Computed values

| Formula | Case | Method | Remark | Infrared intensity (per cell, field normal to the surface) [km/mol] |
|---|---|---|---|---|
| bare Si(001)-2×1 | band of the antisymmetric deformation of CH3 bonded to Si (2 modes per cell) at the reacting site after the step SiH3CH3(g) → SiH2CH3* + H* (at neighbouring atoms of two dimers in one row (bare Ge and bare Ge)), 2.4 nm² cell | rev-vdW-DF2 | not checked against measurements; the product may have lower forms | 0.1 |